Simulation summary

Task: estimate the MS2 result for Hf2GeSiO8 (space group I-4) (remark: doubtful: it includes the strain energy of another functional's geometry).
Answer: E_form -3.01 eV atom⁻¹

Task: estimate the DFT (LDA) result for NbTiPb2O6 (space group P4/mmm) (remark: doubtful: it includes the strain energy of another functional's geometry).
Answer: E_form -2.50 eV atom⁻¹

Task: estimate the DFT-PBE result for PbBaSO6 (space group F-43m).
Answer: E_form -1.08 eV atom⁻¹

Q: What does DFT-PBE give for Zr2CsP2 (space group I4/mmm)?
A: The E_form is -0.83 eV atom⁻¹.

Q: What does PET-MAD-S 1.6 (machine-learned potential) give for Si3C2Ge (space group Cmc21)?
A: The E_form is 0.13 eV atom⁻¹.

Q: What does SevenNet-0 (machine-learned potential) give for SnCuNa (space group P63/mmc) (remark: doubtful: it relaxed to a cell whose proportions differ from the given one's by over 8%)?
A: The E_form is -0.05 eV atom⁻¹.

Q: What does DFT (LDA) give for Ga2In3As5 (space group R3m) (remark: doubtful: it includes the strain energy of another functional's geometry)?
A: The E_form is -0.21 eV atom⁻¹.

Q: What does DFT (LDA) give for Hg2AsBr (space group R3m)?
A: The E_form is -0.18 eV atom⁻¹.

Q: What does optB88-vdW give for ReNbS2Se2 (space group R3m)?
A: The E_form is -0.71 eV atom⁻¹.

Q: What does DFT-PBE give for VTi3B4 (space group Pm)?
A: The E_form is -0.83 eV atom⁻¹.

Task: estimate the PBE+D3(BJ) result for Cu3PSb (space group Pmm2).
Answer: E_form 0.11 eV atom⁻¹

Q: What does PET-OMAD-S (machine-learned potential) give for CuSe (copper(II) selenide) (space group P4/nmm) (remark: doubtful: it includes the strain energy of another functional's geometry)?
A: The E_form is -0.10 eV atom⁻¹.
Experimentally, CuSe (α, P63/mmc) has a formation enthalpy of -39.5 kJ/mol, or -0.205 eV/atom (298.15 K, direct synthesis calorimetry).

Task: estimate the MACE-MPA-0 (machine-learned potential) result for Hf2MgCaP4 (space group P4/mmm).
Answer: E_form -0.95 eV atom⁻¹

Task: estimate the DFT (LDA) result for In3GaSe4 (space group P3m1) (remark: doubtful: it includes the strain energy of another functional's geometry).
Answer: E_form -0.49 eV atom⁻¹

Task: estimate the DFT-r2SCAN result for Sc2BiLaO6 (space group P4/mmm).
Answer: E_form -2.96 eV atom⁻¹

Q: What does MACE-MPA-0 (machine-learned potential) give for Al2O3 (alumina) (space group R3m)?
A: The E_form is -3.08 eV atom⁻¹.
In the lab, Al2O3 (α, R-3c) shows a formation enthalpy of -1675.7 kJ/mol.

Task: estimate the PET-MAD-S 1.6 (machine-learned potential) result for FeSi-type OsSi (space group P213).
Answer: E_form -0.36 eV atom⁻¹
As measured, it has a formation enthalpy of -65.2 kJ/mol (298 K).

Q: What does DFT-r2SCAN give for InSc4YN6 (space group Cm)?
A: The E_form is -1.76 eV atom⁻¹.

Q: What does DFT-PBEsol give for NiIr2TiSi4 (space group Pm)?
A: The E_form is -0.47 eV atom⁻¹.

Q: What does RPBE give for BaPtIn (space group P-6m2) (remark: doubtful: it includes the strain energy of another functional's geometry)?
A: The E_form is -0.59 eV atom⁻¹.

Task: estimate the PET-OMAD-S (machine-learned potential) result for InGaAsBi (space group Pmm2).
Answer: E_form -0.04 eV atom⁻¹

Task: estimate the MACE-MPA-0 (machine-learned potential) result for InGaAlAs3 (space group Cm).
Answer: E_form -0.35 eV atom⁻¹

Task: estimate the DFT-PBEsol result for ZrZn4P2As2 (space group P4/mmm).
Answer: E_form -0.27 eV atom⁻¹

Task: estimate the DFT (LDA) result for antiperovskite InSc3N (space group Pm-3m).
Answer: E_form -1.37 eV atom⁻¹